First-principles data

formula  space group  case  method  result  experiment
BS  Fmm2  on the lattice of BSe  LDA  effective mass of electrons 0.43 m_e  -
Au6InSn  Pmmm  -  LDA  average DOS within approximately ±0.4 eV of the Fermi level 0.333 states/eV per atom  -
Mn4SSe2Te  Pmm2, no. 25  2 GPa  LDA  average DOS within approximately ±0.2 eV of the Fermi level 0.546 states/eV per atom; spin polarisation near the Fermi level -64.94 %; largest on-site spin moment 4.541 μB  -
intermetallic PtCo4Ni3  P3m1, no. 156  -  r2SCAN  atomic volume 11.5 A^3/atom  -
AgCu2PTe4  I-42m  -  PBEsol  atomic volume 26.3 A^3/atom  -
Zr6Ge2N  P-31m, no. 162  under biaxial strain of -1% in the (11-20) plane  HISS  atomic volume 20.2 A^3/atom  -
WS2  -  sheet, +1% biaxial strain in its plane  Stillinger-Weber (force field)  strain energy per atom 2.689 meV per atom; average in-plane stress (tensile positive) 1.492 N/m  -
GeSn2Zn3O6  P4mm, no. 99  1 GPa  LDA  effective mass of electrons 0.69 m_e  -
La2FeTe  R-3m  on the lattice of La2GaTe  PBEsol  elastic stiffness coefficient c12 21.16 GPa; elastic stiffness coefficient c13 22.61 GPa; elastic stiffness coefficient c33 60.38 GPa; elastic stiffness coefficient c44 4.51 GPa; largest on-site spin moment 1.832 μB; ν (Hill average) 0.376  -
BaNi3  R-3m  -  WC  calculated band gap Eg 0.00 eV  -
intermetallic RuCo2Ni  Cm, no. 8  under biaxial strain of +4.5% in the (010) plane  r2SCAN  net magnetic moment μ 1.27 μ_B/atom  -
epsilon-cobalt metal  P4132, no. 213  -  r2SCAN  net magnetic moment μ 1.78 μ_B/atom  Co (P63/mmc): saturation moment per atom = 1.7 μB (bulk)
cesium potassium rhodium oxide (CsK2RhO2)  I4/mmm, no. 139  under biaxial strain of +2% in the (001) plane  HSE06  atomic volume 24.7 A^3/atom  -
intermetallic IrPt5  C2/m, no. 12  16 GPa  HSE06  atomic volume 14.2 A^3/atom  -
Cd7STe6  I-4m2, no. 119  -  mBEEF  calculated band gap Eg 1.11 eV  -
Ga3AlSe3S  P3m1, no. 156  under biaxial strain of -1.5% in the (0001) plane  rev-vdW-DF2  atomic volume 23.6 A^3/atom  -